formula	space group	method	magnetization M [Bohr magnetons per atom]	expt.
HgTlOF3	No. 129	PBE	0.0	-
pyrochlore Ru2Hg2O7	-	r2SCAN	0.0	-
SnCoAs2O6	No. 122	r2SCAN+U	0.0	-
SrGeO4H2	No. 9	r2SCAN+rVV10	0.0	-
BiFeO3 (bismuth ferrite)	No. 13	r2SCAN	0.0	BiFeO3 (perovskite): saturation moment per atom = 0.01 μB (in a saturating field, 5 K, weak ferromagnetism of canted antiferromagnet, epitaxial film, SQUID magnetometry)
MoNbO5Br	No. 8	r2SCAN+rVV10	0.0	-
VCd2O4	No. 138	r2SCAN+U	0.0	-
TcTa2Ti	No. 99	r2SCAN+rVV10	0.0	-